## Si0.9375Sn0.0625/Si0.78125Ge0.21875 on Si0.75Ge0.25(110)
HSE06+SOC results
conduction band lineup (second layer measured from the first layer): 0.100 eV
valence band lineup (first layer measured from the second layer): 0.018 eV
theoretical Eg(first layer): 0.932 eV
theoretical Eg(second layer): 1.049 eV

## InP0.375As0.625/Al0.3125In0.6875As heterojunction grown on AlP0.3125Sb0.6875(110)
HSE06+SOC results
conduction band lineup (second layer measured from the first layer): 0.220 eV
valence band lineup (first layer measured from the second layer): 0.055 eV
theoretical Eg(first layer): 0.712 eV
theoretical Eg(second layer): 0.987 eV

## Ga0.3125In0.6875P/InP0.5As0.5 heterojunction grown on InP(001)
HSE06+SOC results
conduction band lineup (second layer measured from the first layer): -0.314 eV
valence band lineup (first layer measured from the second layer): -0.181 eV
theoretical Eg(first layer): 1.329 eV
theoretical Eg(second layer): 0.834 eV

## In0.4375Al0.5625As0.5625Sb0.4375/InSb0.1875As0.8125 heterojunction grown on GaSb(001)
HSE06+SOC results
conduction band lineup (second layer measured from the first layer): -0.840 eV
valence band lineup (first layer measured from the second layer): -0.132 eV
theoretical Eg(first layer): 1.082 eV
theoretical Eg(second layer): 0.111 eV

## In0.75Al0.1875Ga0.0625Sb/InSb heterojunction grown on InSb(001)
HSE06+SOC results
conduction band lineup (second layer measured from the first layer): -0.137 eV
valence band lineup (first layer measured from the second layer): -0.028 eV
theoretical Eg(first layer): 0.242 eV
theoretical Eg(second layer): 0.077 eV

## Al0.875Ga0.125As/AlP0.6875Sb0.3125 on GaAs(001)
HSE06+SOC results
conduction band lineup (second layer measured from the first layer): -0.209 eV
valence band lineup (first layer measured from the second layer): -0.332 eV
theoretical Eg(first layer): 1.965 eV
theoretical Eg(second layer): 1.424 eV

## β-Al0.5In0.25Ga1.25O3/β-Ga2O3 heterojunction grown on β-Al0.75Ga1.25O3(010)
a dielectric-dependent hybrid+SOC results
conduction band lineup (second layer measured from the first layer): -0.202 eV
theoretical Eg(first layer): 5.239 eV
theoretical Eg(second layer): 5.204 eV

## Ga0.375Al0.625As/AlP0.125As0.875 heterojunction grown on GaAs(110)
HSE06+SOC results
conduction band lineup (second layer measured from the first layer): -0.245 eV
valence band lineup (first layer measured from the second layer): 0.280 eV
theoretical Eg(first layer): 1.952 eV
theoretical Eg(second layer): 1.987 eV

## β-Ga2O3/β-Al0.25In0.5Ga1.25O3 heterojunction grown on β-Ga2O3(010)
a dielectric-dependent hybrid+SOC results
conduction band lineup (second layer measured from the first layer): -0.306 eV
theoretical Eg(first layer): 5.041 eV
theoretical Eg(second layer): 4.582 eV

## Hg0.1875Zn0.8125S0.9375Se0.0625/Zn0.5625Mg0.4375S0.625Te0.375 heterojunction grown on ZnSe(001)
HSE06+SOC results
conduction band lineup (second layer measured from the first layer): 0.621 eV
valence band lineup (first layer measured from the second layer): -0.789 eV
theoretical Eg(first layer): 2.268 eV
theoretical Eg(second layer): 2.100 eV

## LaScO3/La0.5Bi0.5Al0.25Sc0.75O3 heterojunction grown on La0.5Bi0.5Al0.25Sc0.75O3(001)
a dielectric-dependent hybrid+SOC results
remark: this method failed a lab check: barrier for electrons
conduction band lineup (second layer measured from the first layer): -1.409 eV

## In0.1875Ga0.8125As0.875P0.125/AlP0.3125As0.6875 heterojunction grown on GaAs(110)
HSE06+SOC results
conduction band lineup (second layer measured from the first layer): 0.092 eV
valence band lineup (first layer measured from the second layer): 0.709 eV
theoretical Eg(first layer): 1.182 eV
theoretical Eg(second layer): 1.983 eV

## AlP/In0.1875Al0.375Ga0.4375P heterojunction grown on AlP(001)
HSE06+SOC results
conduction band lineup (second layer measured from the first layer): 0.313 eV
valence band lineup (first layer measured from the second layer): -0.449 eV
theoretical Eg(first layer): 2.250 eV
theoretical Eg(second layer): 2.114 eV

## β-In0.5Al0.5GaO3/β-Al0.25In0.5Ga1.25O3 heterojunction grown on β-In0.5Al0.5GaO3(001)
a dielectric-dependent hybrid+SOC results
conduction band lineup (second layer measured from the first layer): -0.130 eV
theoretical Eg(first layer): 4.664 eV
theoretical Eg(second layer): 4.588 eV

## Al0.125In0.875P/InP heterojunction grown on InP(110)
HSE06+SOC results
conduction band lineup (second layer measured from the first layer): -0.128 eV
valence band lineup (first layer measured from the second layer): -0.025 eV
theoretical Eg(first layer): 1.537 eV
theoretical Eg(second layer): 1.384 eV

## β-Ga0.75Al1.25O3/β-Ga1.75In0.25O3 heterojunction grown on β-Ga2O3(010)
a dielectric-dependent hybrid+SOC results
conduction band lineup (second layer measured from the first layer): -1.489 eV
theoretical Eg(first layer): 6.367 eV
theoretical Eg(second layer): 4.846 eV

## In0.1875Al0.5625Ga0.25As/In0.0625Ga0.9375P0.625Sb0.375 on GaAs(001)
HSE06+SOC results
conduction band lineup (second layer measured from the first layer): 0.080 eV
valence band lineup (first layer measured from the second layer): -0.557 eV
theoretical Eg(first layer): 1.842 eV
theoretical Eg(second layer): 1.366 eV

## In0.25Ga0.75As0.0625P0.9375/AlAs0.3125P0.6875 on GaP(001)
HSE06+SOC results
conduction band lineup (second layer measured from the first layer): -0.508 eV
valence band lineup (first layer measured from the second layer): 0.486 eV
theoretical Eg(first layer): 1.964 eV
theoretical Eg(second layer): 1.942 eV

## K0.5Ag0.5Ta0.75Sb0.25O3/La0.5Bi0.5Ga0.75Sc0.25O3 on SrTiO3(001)
a dielectric-dependent hybrid+SOC results
remark: this method failed a lab check: barrier for electrons
conduction band lineup (second layer measured from the first layer): 0.797 eV

## Si/Ge0.375Si0.625 heterojunction grown on Si(110)
HSE06+SOC results
conduction band lineup (second layer measured from the first layer): 0.081 eV
valence band lineup (first layer measured from the second layer): -0.408 eV
theoretical Eg(first layer): 1.123 eV
theoretical Eg(second layer): 0.795 eV

## Ga0.9375In0.0625N/Ga0.4375Al0.5625N heterojunction grown on ZnO(0001)
HSE06+SOC results
conduction band lineup (second layer measured from the first layer): 0.789 eV
theoretical Eg(first layer): 2.900 eV
theoretical Eg(second layer): 3.953 eV

## In0.125Al0.875P/Al0.25Ga0.75P on GaP(001)
HSE06+SOC results
conduction band lineup (second layer measured from the first layer): 0.400 eV
valence band lineup (first layer measured from the second layer): -0.267 eV
theoretical Eg(first layer): 2.093 eV
theoretical Eg(second layer): 2.226 eV

## ZnTe/Cd0.75Hg0.25Se heterojunction grown on ZnTe(001)
HSE06+SOC results
conduction band lineup (second layer measured from the first layer): -1.662 eV
valence band lineup (first layer measured from the second layer): 0.584 eV
theoretical Eg(first layer): 1.989 eV
theoretical Eg(second layer): 0.912 eV

## Cd0.5625Hg0.4375S/InP heterojunction grown on InP(110)
HSE06+SOC results
remark: this method failed a lab check: barrier for electrons
conduction band lineup (second layer measured from the first layer): 0.580 eV

## Al0.4375Ga0.5625P/GaP on Al0.4375Ga0.5625P(001)
HSE06+SOC results
conduction band lineup (second layer measured from the first layer): 0.224 eV
valence band lineup (first layer measured from the second layer): -0.272 eV
theoretical Eg(first layer): 2.235 eV
theoretical Eg(second layer): 2.187 eV

## AgNb0.5Sb0.5O3/K0.5Ag0.5Ta0.5Nb0.5O3 on AgNb0.5Sb0.5O3(001)
a dielectric-dependent hybrid+SOC results
remark: this method failed a lab check: barrier for electrons
conduction band lineup (second layer measured from the first layer): -0.500 eV

## GaN/Ga0.75Al0.25N heterojunction grown on In0.125Al0.875N(10−10)
HSE06+SOC results
conduction band lineup (second layer measured from the first layer): 0.254 eV
theoretical Eg(first layer): 3.362 eV
theoretical Eg(second layer): 3.836 eV
measured: the interface of GaN with Al0.25Ga0.75N: conduction band offset 0.36 eV (in size)

## In0.5625Ga0.4375As0.8125Sb0.1875/Al0.625Ga0.375As0.75Sb0.25 heterojunction grown on InP(001)
HSE06+SOC results
conduction band lineup (second layer measured from the first layer): 0.844 eV
valence band lineup (first layer measured from the second layer): 0.218 eV
theoretical Eg(first layer): 0.407 eV
theoretical Eg(second layer): 1.469 eV

## In0.5Ga0.5As0.9375P0.0625/InP heterojunction grown on InP(001)
HSE06+SOC results
conduction band lineup (second layer measured from the first layer): 0.263 eV
valence band lineup (first layer measured from the second layer): 0.424 eV
theoretical Eg(first layer): 0.698 eV
theoretical Eg(second layer): 1.384 eV

## Bi0.5Y0.5GaO3/YGaO3 heterojunction grown on YGaO3(001)
a dielectric-dependent hybrid+SOC results
remark: this method failed a lab check: barrier for electrons
conduction band lineup (second layer measured from the first layer): 0.905 eV

## SrTiO3/BaHf0.25Ge0.75O3 on NdGaO3(001)
a dielectric-dependent hybrid+SOC results
remark: this method failed a lab check: barrier for electrons
conduction band lineup (second layer measured from the first layer): 0.096 eV

## Ge/Si0.5625Ge0.375Sn0.0625 heterojunction grown on Ge(001)
HSE06+SOC results
conduction band lineup (second layer measured from the first layer): -0.282 eV
valence band lineup (first layer measured from the second layer): 0.282 eV
theoretical Eg(first layer): 0.716 eV
theoretical Eg(second layer): 0.716 eV